Calculated properties

vdW-DF2 gives the SiF₄ adsorption complex on clean Ti(0001) (coverage 0.84 per nm², reacted: split into SiF3 (on Ti) and F (on Ti), 1 Si-F bond opened) (remark: the same calculation in r2SCAN+rVV10 missed its lab check; other products may be lower) a reactive chemisorption energy, gas-phase reference (negative = exothermic) of -2.85 eV. r²SCAN predicts that sulfur on the phosphorus sublattice at the Ga-core 30° Shockley partial dislocation in gallium phosphide (No. 216) (Burgers vector 1/6⟨112⟩, line along ⟨110⟩, glide plane (111), core structure: glide set, with its core atoms paired along the line, one defect per 15.4 Å of line) (remark: this method missed its lab check in Si; includes the potential of a charged line, which depends on the cell) has a segregation energy to the dislocation with E_F at VBM + 0.42 eV, sign chosen so that positive means attraction of 0.41 eV and a segregation energy to the dislocation with E_F at VBM + 1.47 eV, sign chosen so that positive means attraction of 0.41 eV. PBE0-D3(BJ)/SMD//B3LYP-D4 with no outer waters predicts that the aqueous conversion of [Sr(C2HO4)(H2O)6]⁺ (dodecahedral, singlet, ligand bound by 2 carboxyl O, protonated at carboxyl O) to [Sr(C2HO4)(H2O)7]⁺ (dodecahedral, singlet, ligand bound by 1 carboxyl O, protonated at carboxyl O) (balanced by liquid water; ligand, in any protonation state: oxalate) (remark: not checked against measurements) has a ΔG°(25 °C) of 15.2 kJ/mol. r²SCAN gives Be on Ga's site next to a vacancy of O in β-Ga2O3 (C2/m) (charge -1, at a 6-fold site of Ga and a 3-fold site of O, C1 but nearly Cs symmetry) a mean Be–O distance (defect Be to 3 O neighbours) of 1.584 Å and a net integrated spin magnetization of 0 μB. RPBE-D3//r2SCAN+rVV10 gives Si₂H₆ on a GaN(0001) slab with NH₂ on three out of four top Ga atoms and NH₃ on the others (molecular adsorbate, areal density 0.95 nm⁻²) (remark: not checked against measurements; the slab has an unscreened polarization field) an E_slab+ads − E_slab − E_ads,free of -0.31 eV. DD-r2SCAN predicts that an oxygen monovacancy complexed with a strontium-for-hafnium substitution in ordered Hf₀.₅Zr₀.₅O₂ (No. 7) (chemically ordered alloy, most stable configuration at every charge state) (remark: not checked against measurements) has a minimum principal component of the elastic dipole tensor for q = 0 (positive = expansive) of 9.7 eV, an intermediate eigenvalue of the elastic dipole tensor in charge state 0 (positive for lattice expansion) of 11.9 eV and an elastic dipole tensor, max. principal value (q = 0, > 0 for expansion) of 16.6 eV. PBEsol with a finer k-mesh on r2SCAN+rVV10 geometries predicts that a polar Pca2_1 Hf₀.₅Zr₀.₅O₂(001) slab between the (110) faces of two molybdenum electrodes shorted together (film: ordered alloy of 8 cation planes, biaxial strain: +2%, electrodes: bcc Mo strained to the film, interfaces: abrupt, single domain, P reference: cubic fluorite) (remark: the same calculation in HSE06 missed its lab check) has an electron SBH at the interface on the head side of the polarization vector of 1.37 eV. HSE06 predicts that a molybdenum-for-strontium substitution in cubic strontium titanate (No. 221) (remark: a further charge may be stable) has a most positive thermodynamically stable charge state of 4 e and a q_min (lowest stable charge state) of 0.00 e. PBEsol on HSE06 geometries gives a titanium-for-silicon substitution complexed with an oxygen-for-carbon substitution in 4H-silicon carbide (4H polytype, charge +1, spin 1/2, on the hexagonal site of C and the quasi-cubic site of Si, about Cs symmetry, nucleus: Si with 4 C at 1.85 to 1.91 Å, 3.23 Å from the atom with the most spin, mean of 2 alike) (remark: the isotropic part lacks core polarization) an isotropic hyperfine interaction with the ²⁹Si nucleus of -14.1 MHz and a ²⁹Si dipolar hyperfine coupling T (A∥ = a_iso + 2T) of -0.69 MHz. r2SCAN+rVV10 predicts that H at the coincidence interface of Cu(111) with two sheets of 2H-MoS2 (one solute atom per 1.04 nm², matched at 19:12 surface cells, rotated by 6.6°, MoS2 strained by -0.2% and -0.2%) (remark: not checked against measurements; an idealized interface, with no sites tried inside the MoS2) has an energy to move a solute from an interstitial site in bulk Cu to the Cu fracture surface (negative if bound) of -0.77 eV. r2SCAN molecular dynamics predicts that one impact of a neutral 50 eV Ar atom on α-cristobalite SiO₂(101) with 4.9 single silanols per nm² (incident along the normal, aimed at a point 0.1 Å from the highest Si atom, on a line that passes 0.87 Å from O at the top and 1.68 Å from H 0.1 Å above the top, slab at 0 K, depths below the host's highest atom, negative above it) (remark: one trajectory, not a mean) has an E_kin of the slab at 27.4 fs of 21.94 eV, an E_kin of the slab at 37 fs of 25.70 eV, an E_kin of the slab at 65.1 fs of 17.82 eV, an E_kin of the slab at 91.9 fs of 15.69 eV, an E_kin of the slab at 133.4 fs of 12.97 eV and an E_kin of the slab at 161 fs of 10.63 eV. LAK on r2SCAN geometries predicts that an H atom (neighbours Ga at 1.60 Å (which has 3 O); nearest O at 2.41 and 2.46 Å) at an O vacancy holding one H (charge -1; as H on metal; the missing O was bonded to 3 Ga; nearest metals Ga at 1.5 Å, Ga at 1.5 Å, Ga at 1.8 Å, Ga at 3.3 Å and Ga at 3.5 Å) in a-Ga-Zn-O (cation ratio Ga:Zn = 5:1) (remark: such values missed their lab check, which had only other elements; a learned potential made the glass; metals trap two of the electrons) has a quadrupolar coupling C_Q(²H) of 0.076 MHz and a quadrupole asymmetry parameter η of 0.13. r²SCAN gives diffusion of the pair of substitutional Sn and a vacancy on Si sites along the (011) twin boundary in C54 TiSi2 (axes ordered a < b < c) (remark: not checked against measurements) a migration energy barrier in the [100] direction of 1.71 eV, a migration energy barrier in the [01-1] direction of 1.66 eV, a lowest-direction migration energy relative to bulk of 0.86 eV and a migration barrier in the easiest direction minus the bulk's, plus the segregation energy of -0.12 eV. r2SCAN+rVV10 with HSE06 band edges + a hydrogenic model with r2SCAN's band mass gives a magnesium interstitial defect in rock salt lead selenide (remark: a lower state may be missing; spin-orbit coupling matters here, and is left out; this method missed its lab check) a charge-state transition level (2+/1+) referenced to the VBM of 0.72 eV, a charge-state transition level (2+/1+) under the CBM of 0.00 eV, a charge-state transition level (1+/0) referenced to the VBM of 0.72 eV and a charge-state transition level (1+/0) under the CBM of 0.00 eV. RPBE//rev-vdW-DF2 predicts that scission of surface-bound CCHCHCHCO into surface-bound CHCHCHC and CO on Pt(111) (remark: not checked against measurements) has a reaction energy with each species adsorbed separately of -0.60 eV. r2SCAN+rVV10 on r2SCAN geometries predicts that an isolated Rh atom dissolved in borosilicate glass (B/Si = 4/15) (ensemble mean over amorphous models, lowest-energy site in each) (remark: not checked against measurements; the glass is a bond-switching model) has a charge-state transition level (2+/1+) referenced to the VBM of 0.53 eV, a charge-state transition level (1+/0) referenced to the VBM of 3.23 eV and a charge-state transition level (0/1-) referenced to the VBM of 4.19 eV. LDA gives a parallel bilayer of CdI₂-type ZnBr₂ on ZrSe₂ in AbC BcA stacking (site letters run upward, cations lowercase and anions uppercase, layers constrained to equal in-plane lattice constants) (remark: not checked against measurements; rough, as the gap is nearly or fully closed) an energy difference ΔE from the AbC AbC configuration of 17.90 meV per unit cell, a spacing of the atomic planes bounding the van der Waals gap of 3.099 Å, an electrostatic potential difference (vacuum above minus vacuum below) of 74.8 mV, an interlayer shear phonon frequency with the layers treated as rigid of 11.6 cm-1 and an out-of-plane rigid-layer mode frequency of 30.5 cm-1. PBEsol ΔSCF on r2SCAN+rVV10 geometries gives a C atom (in C4H10AlO; bonded to H, O and 2 C) of the adsorbed product of the step AlMe2(OiPr) → AlMe(OiPr)* + Me* on bare Cu(111) (coverage 1.14 per nm²) (remark: not checked against measurements; the product may have lower forms) a core-level C 1s binding-energy shift (relative to C bonded to H, O and 2 C in gaseous AlMe2(OiPr), after adding the adsorbate-free surface's work function) of -0.66 eV. ωB97M-V/SMD//B3LYP-D4 gives the aqueous cleavage of the Si-O bond of SiF3-OH by water (helped by H3PO4) (3 further explicit waters, etchant at 1 mol/L, associative path) (remark: this method missed its lab check) a gas-phase electronic energy component of the Gibbs free energy of activation at 25 °C of -35.6 kJ/mol, an implicit solvation term in ΔG‡ (25 °C) of 9.5 kJ/mol, a ΔZPE‡ at 25 °C of 10.2 kJ/mol, a thermal enthalpy contribution to the Gibbs free energy of activation at 25 °C of -3.8 kJ/mol and an activation entropy term −TΔS‡ at 25 °C of 60.6 kJ/mol. ωB97X-D3(BJ) predicts that the gas-phase protolysis MnCp2 + HCl → MnCpCl + CpH has a length of the newly formed Mn–Cl bond in the first product of 2.21 Å, a Mayer bond order (MBO) of the newly formed Mn–Cl bond in the first product of 0.99, a Hirshfeld charge of Mn in the first product of 0.42 e, a H-C bond length in the second product (bond formed by the reaction) of 1.11 Å and a MBO of the newly formed H–C bond in product 2 of 0.92. HSE06-D3(BJ) on r2SCAN+rVV10 geometries gives a parallel bilayer of MgBr2 on HfSe2 in AbC BcA stacking (sites lettered from the bottom, anions in capitals, strained to a common lattice) (remark: not checked against measurements; sensitive to the layer spacing, which this method didn't relax) an energy difference ΔE from the AbC AbC configuration of 13.06 meV per unit cell. transition-state theory on rev-vdW-DF2//r2SCAN+rVV10 predicts that the reaction PH3(g) + CH3* → PH2* + CH4(g) (exchange with a surface group; the molecule's H atom bonds to the surface group's C atom, and the rest of the molecule stays on the surface) at a surface Al atom on otherwise clean AlSb(110) surface (Sb-H at a neighbouring site, 1.61 nm² periodic surface cell) (remark: not checked against measurements; the barrier may be largely the molecule's release from another site) has a log₁₀ of the rate of crossing the barrier from the gas, per free site, in s⁻¹, at p = 1 Torr and T = 400 °C of -0.8, a log₁₀ of the rate of crossing the barrier from the gas, per free site, in s⁻¹, at p = 1 Torr and T = 550 °C of -0.3, a log₁₀ of the rate of crossing the barrier from the gas, per free site, in s⁻¹, at p = 1 Torr and T = 700 °C of 0.1, a log k (base 10, s⁻¹) referenced to the adsorbed state, T = 400 °C of 3.1, a log k (base 10, s⁻¹) referenced to the adsorbed state, T = 550 °C of 4.7 and a log k (base 10, s⁻¹) referenced to the adsorbed state, T = 700 °C of 5.8. LAK on r2SCAN geometries predicts that an O atom (bonded to 3 Ga and 1 Zn; 3.05 Å from the defect) at an O vacancy (charge 0; the missing O was bonded to 2 Ga and 1 Zn; nearest metals Ga at 1.4 Å, Ga at 1.5 Å, Zn at 2.1 Å, Zn at 3.1 Å and Ga at 3.1 Å) in a-Ga-Zn-O (cation ratio Ga:Zn = 2:1) (remark: such values missed their lab check; a learned potential made the glass) has a ¹⁷O C_Q of -2.88 MHz. LDA on r2SCAN+rVV10 geometries gives a shorted capacitor of wurtzite Al0.67Sc0.33N (0001) between Mo(110) electrodes (8 cation planes thick, ordered alloy with zigzag chains of the rarer cation, bcc Mo strained to fit the film, abrupt single-domain model, with Hf in place of all the outermost cations at its top interface, polarized toward the top interface) (remark: the same calculation in HSE06 missed its lab check) an electron barrier Φ_e at the interface with negative bound polarization charge of 0.62 eV, an electron SBH at the interface on the head side of the polarization vector of 0.72 eV, a p-type Schottky barrier with polarisation pointing away from the interface of 2.07 eV and a p-type SBH (polarization into the interface) of 1.97 eV.